Calculations on CH3CCH/RuAl(100) (Al-terminated) with detailed balance with unit sticking on rev-vdW-DF2 (remark: this method missed its lab check on binding energies; the program warned about an electronic state) yield a log10 of the desorption rate constant in s⁻¹ at 200 °C of -0.1, a log10 of the desorption rate constant in s⁻¹ at 300 °C of 2.8 and a log10 of the desorption rate constant in s⁻¹ at 400 °C of 4.9.

Calculations on the reaction [CH3S]* + MoCl5 → Cl* + [CH3S]MoCl4 at a full inhibitor layer of methanethiol (bound by MeSH → CH3S* + ½ H2; 8.1 per nm²), less one molecule per cell, on bare W(110) (1.48 nm² cell, gas at 10 Pa) with transition-state theory on rev-vdW-DF2//r2SCAN+rVV10 (remark: not checked against measurements; each molecule is taken to wait as the bound ion; from a constrained structure, not a true saddle; the adsorbed precursor is ionized, so this holds only at about one per cell; the products lie above the transition state; the reference layer relaxed to a lower form; with estimated vibrations) yield a log10 of the net turnover frequency in s⁻¹ at 250 °C, neglecting competing reactions of -3.3, a log10 of the net turnover frequency in s⁻¹ at 400 °C, neglecting competing reactions of -0.1 and a log10 of the net turnover frequency in s⁻¹ at 550 °C, neglecting competing reactions of 0.8.

With r²SCAN, we obtain for C on O's site next to a vacancy of O in monoclinic HfO2 (P21/c) (charge 0, on the O site with 3 Hf at 2.04 to 2.14 Å and the O site with 4 Hf at 2.14 to 2.25 Å) a Bader partial charge q on one hafnium atom lying 3.3 Å from the defect center of 2.58 e, a Bader partial charge q on one oxygen atom lying 3.3 Å from the defect center of -1.34 e, a Bader partial charge q on one oxygen atom lying 3.4 Å from the defect center of -1.31 e, a Bader partial charge q on one oxygen atom lying 4.0 Å from the defect center of -1.35 e, a Bader partial charge q on one oxygen atom lying 4.7 Å from the defect center of -1.30 e and a Bader partial charge q on one oxygen atom lying 5.0 Å from the defect center of -1.32 e.

Calculations on the reaction Si-OH + HF → Si-F + H2O of one molecule with one Si-OH bond in Si36O75H6 model of amorphous SiO2 with a 1:6 OH-to-Si ratio (at a 1.61 Å scissile bond chosen as representative, where the attacked silicon has 4 O ligands and the leaving oxygen binds 1 H and 1 Si at 124° to the bond) with PBE0-D3(BJ) on r2SCAN+rVV10 geometries (remark: the same calculation in r2SCAN+rVV10 missed its lab check on reaction energies; the glass is a bond-switching model) yield an overall reaction energy from the separated molecule and glass to the reacted glass and gaseous by-product (negative if exothermic) of -0.25 eV.

Calculations on SiClI⁻ formation by electron attachment to gas-phase SiClBrI with loss of a neutral bromine atom with ωB97M-V//ωB97X-D3(BJ) (remark: not checked against measurements) yield a 0 K thermochemical limit for the reaction of 0.61 eV.

Calculations on the reaction Cu(iPr-amd)* → Cu(CH3CH(CH2)NC(CH3)NCH(CH3)CH3)* + H* on Al-terminated θ-CuAl2(001) precovered with 21.9 Cu per nm² (1.83 nm² cell, iPr-amd: N,N'-diisopropylacetamidinate) with r2SCAN+rVV10//rev-vdW-DF2 (remark: the same calculation in rev-vdW-DF2 missed its lab check on clean surfaces' barriers; the surface itself rearranges; counts from the reactant's rearranged layer; the top may be too high, as its layer is in a higher form than the reactant's; the layer is metastable; the clean surface was searched harder than the layer) yield a transition-state destabilisation relative to the clean surface, both energies referenced to the gas (positive = less stable) of -0.93 eV.

Calculations on an inhibitor layer of imidazole (bound by imidazole → imidazole*) on amorphous Al2O3 with 7.2 OH per nm² (1.11 nm² cell, 0.9 molecules per nm²) with transition-state theory on HSE06-D3(BJ)//r2SCAN+rVV10 (remark: r2SCAN+rVV10 missed its lab check on layers' densities and losses; one patch of a glass that a learned potential made; the slab has a lower form) yield a log10 of the molecular desorption rate constant in s⁻¹ at 150 °C of 0.7, a log10 of the molecular desorption rate constant in s⁻¹ at 250 °C of 3.9, a log10 of the molecular desorption rate constant in s⁻¹ at 350 °C of 6.0 and a log10 of the molecular desorption rate constant in s⁻¹ at 450 °C of 7.6.

Calculations on Zr_Al–V_Al defect complex in ZrAl (Cmcm) with r²SCAN (remark: this method missed its lab check on diffusion in compounds; uses lower magnetic states in which it wasn't relaxed) yield a migration barrier along the a axis of 1.84 eV, an E_a for diffusion ∥ a, including the formation energy, stoichiometric material at 300 °C of 5.04 eV, a migration barrier along c of 0.97 eV and an E_a of diffusion along [001], formation energy included, stoichiometric material at 300 °C of 4.16 eV.

Calculations on the gas-phase DI process e⁻ + V(NH2)2 → 2e⁻ + V(NH2)⁺ + NH2 with B2GP-PLYP-D3(BJ)//ωB97X-D3(BJ) (remark: not checked against measurements) yield a 0 K thermochemical limit for the reaction of 10.24 eV.

Calculations on substitutional F on the O site in amorphous Ga-Zn-O (Ga:Zn = 2:1) (at an O site with original bond lengths of 1.80 and 1.84 Å (Ga–O) and 2.13 Å (Zn–O), E_F at the CBM, relative to ½F2 and ½O2) with DD-PBE0 (remark: a learned potential made the glass; not checked against measurements; one site in one model; the ion has left its site, so it's more like an interstitial near a neutral vacancy) yield an E^f (q = -1) of -0.70 eV.

With r²SCAN, we obtain for an O atom (bonded to 1 In, 1 Ga and 1 Zn; 3.40 Å from the defect) at an O vacancy (charge 0; the missing O was bonded to 2 Ga and 1 Zn; nearest metals Zn at 1.6 Å, Ga at 1.8 Å, Ga at 1.8 Å, Zn at 3.2 Å and In at 3.4 Å) in melt-quenched amorphous InGaZnO4 (quench rate 270 K/ps) (remark: such values missed their lab check; a learned potential made the glass) a ¹⁷O C_Q of -5.15 MHz and an electric-field-gradient (EFG) asymmetry η of 0.88.

With r²SCAN, we obtain for interstitial nitrogen at the (131) twin boundary in C54 TiSi2 (one solute atom per 0.73 nm², Miller indices for the setting with short a, intermediate b and long c) (remark: not checked against measurements) a change in Griffith work of interfacial separation per solute atom (Rice-Wang, negative if embrittling), solute kept at the site where cleavage finds it of -0.84 eV, a ΔW_sep per unit area, no solute redistribution after cleavage of -0.18 J/m^2 and a ΔE_seg,FS of an interstitial solute from bulk TiSi2, no solute repositioning after cleavage (negative if bound) of -1.83 eV.

Calculations on the a fault with a vector of about [0 -0.5 0.33], which began as the Mo-rich antiphase boundary on (0 0 1) with displacement vector 1/3[0 0 1] in C11b MoSi2 with GGA-PBEsol (remark: not checked against measurements; it slid to another displacement vector as it relaxed) yield an anti-phase boundary energy with μ_Si set to that of elemental silicon of 2.372 J/m^2.

With transition-state theory on r2SCAN+rVV10, we obtain for the reaction Hf(OiPr)4 → Hf(OiPr)3* + OiPr* (Hf(OiPr)4 = tetraisopropoxohafnium) at a full inhibitor layer of butanethiol (bound by BuSH → C4H9S* + ½ H2; 5.7 per nm²) on clean (0001) surface of ruthenium (1.57 nm² supercell, gas pressure 10 Pa) (remark: not checked against measurements; a surface atom is drawn up, over an unknown barrier; from a constrained structure, not a true saddle; its electronic state is in doubt; the final products' energy is unknown; with estimated vibrations) a log10 of the net turnover frequency in s⁻¹ at 150 °C, neglecting competing reactions of -91.3, a log10 of the net turnover frequency in s⁻¹ at 250 °C, neglecting competing reactions of -74.9 and a log10 of the net turnover frequency in s⁻¹ at 350 °C, neglecting competing reactions of -63.7.

With r²SCAN, we obtain for polar orthorhombic (Pca21) Hf0.5Zr0.5O2 with Ce on 18.8% of the cation sites (stress-free, one quasi-random Hf13Zr13Ce6O64 cell) a unit-cell parameter a of 5.319 Å, a cell length b of 5.139 Å and a lattice parameter c of 5.163 Å.

Calculations on a magnesium substitutional on zirconium in ordered Hf0.5Zr0.5O2 (Cmmm) (each chemical potential set to the energy per atom of the pure element) with HSE (remark: a hybrid suits this metal reservoir poorly; not checked against measurements) yield a formation energy ΔE_f with the Fermi level at the center of the bandgap of 4.21 eV, an equilibrium charge state for a mid-gap Fermi level of -2 e and an E_f(q = -2, E_F = E_VBM) of 9.53 eV.